Calculated properties

formula; symmetry; system; method; refractive index at 589 nm including excitonic effects; experiment
Ga2Si2O7; C2/m; -3.6% uniaxial strain along [001]; HSE06+BSE; 1.860; -
tetragonal SiS2; I-42d; at 1.5 GPa; HSE06+BSE; 2.465; -
zinc aluminate spinel; Fd-3m, cubic; [001], [110] shear strain component = +4.5%; G0W0+BSE; 1.784; unstrained ZnAl2O4 (gahnite, Fd-3m): refractive index = 1.78 (at 589 nm)
trigonal SrPbH2O2ClBr; P3m1, trigonal; +1.6% strain applied along the [11-20] axis; HSE06+BSE; 2.128; -
AlN; Fm-3m; -1% uniaxial strain along [110]; HSE06+BSE; 2.359; unstrained AlN (wurtzite, P63mc): refractive index = 2.25 (at 400 nm)
rhombohedral LAO; -; -; HSE06+BSE; 2.143; refractive index = 2 (single crystal, at 611 nm)
tetragonal Ca3In2O6; I4/mmm, tetragonal; -; HSE06+BSE; 2.104; -
monoclinic ordered Ta1.5Nb0.5O5; Cm, monoclinic; -; G0W0+BSE; 2.425; -
orthorhombic SrHfO3 (strontium hafnate); Cmcm, orthorhombic; -1% strain applied along the [100] axis; HSE06+BSE; 1.806; -
hexagonal Xe (xenon); P63/mmc, hexagonal; under an applied pressure of 8 GPa; HSE06+BSE; 2.013; Xe (solid, Fm-3m) at ambient pressure: refractive index = 1.49 (at 488 nm, 60 K)
monoclinic In2HfSiO7; Cm, monoclinic; -0.8% strain applied along the [001] axis; G0W0+BSE; 1.920; -
CaIrO3-type gallium(III) oxide; Cmcm, orthorhombic; -; G0W0+BSE; 2.124; Ga2O3 (C2/m): refractive index = 1.84 (single crystal, at 980 nm, lower of two values)
C2H12F6N6Ti; C2/m; +2.4% biaxial strain in the (001) plane; G0W0+BSE; 1.469; -
thortveitite-type indium disilicate; -; -0.8% strain applied along the [001] axis; HSE06+BSE; 1.891; -
alpha-PbO2-type stannic oxide; -; -; HSE06+BSE; 2.104; SnO2 (tetragonal, P42/mnm): refractive index = 1.997 (293 K)
tetragonal HgF (mercury(I) fluoride); I4/mmm, tetragonal; under an applied pressure of 0.5 GPa; G0W0+BSE; 2.203; -
orthorhombic Li2HgGeS2Se2; Fmm2, orthorhombic; -1% (001) biaxial strain; G0W0+BSE; 2.617; -
CsCl-type cesium bromide; Pm-3m, cubic; -1.6% (110) biaxial strain; G0W0+BSE; 1.778; unstrained CsBr (cubic, Pm-3m): refractive index = 1.663 (single crystal, at 10000 nm, 298 K)
trigonal Sr2MgH6; P-3m1, trigonal; -; HSE06+BSE; 2.360; -
monoclinic Cd2Zr3O8; C2/m, monoclinic; -; HSE06+BSE; 2.172; -
α-silicon nitride; P31c, trigonal; [0001], [11-20] shear strain component = +5.4%; HSE06+BSE; 2.100; unstrained Si3N4 (α, P31c): refractive index = 2.1 (single crystal)
hexagonal KAlO2 (potassium aluminate); P63/mmc, hexagonal; -; G0W0+BSE; 1.817; KAlO2 (cubic, Fd-3m): refractive index = 1.603 (single crystal, at 589 nm)
cubic CaPbY4O8; F-43m, cubic; -; HSE06+BSE; 2.180; -
rhombohedral ordered K0.5Na0.5Sr0.5Ca0.5Br3; R3, rhombohedral; -; HSE06+BSE; 1.893; -
K2NiF4-type Ca2GeO4; I4/mmm; +0.75% biaxial strain in the (001) plane; HSE06+BSE; 2.025; -
orthorhombic MgAl2O4 (magnesium aluminum oxide); Cmce, orthorhombic; -; HSE06+BSE; 1.741; MgAl2O4 (spinel, Fd-3m): refractive index = 1.718 (at 589 nm, red gem spinel)
cubic Cs2SiH6; Fm-3m, cubic; -2% strain applied along the [001] axis; HSE06+BSE; 1.951; -
BaAt2; P-3m1; -; HSE06+BSE; 2.245; -
cubic ScPb2TaO6; Fm-3m; -; HSE06+BSE; 2.661; ScPb2TaO6 (perovskite): refractive index = 2.589 (single crystal, at 457 nm, prism critical angle)
cubic Ba2LaSbO6; Fm-3m, cubic; at the lattice parameters of Ba2TbSbO6; HSE06+BSE; 2.062; -
tetragonal Ba2LuO3F; P4/nmm, tetragonal; -; HSE06+BSE; 1.891; -
cubic KYHfTiO6; F-43m, cubic; under an applied pressure of 4 GPa; G0W0+BSE; 2.240; -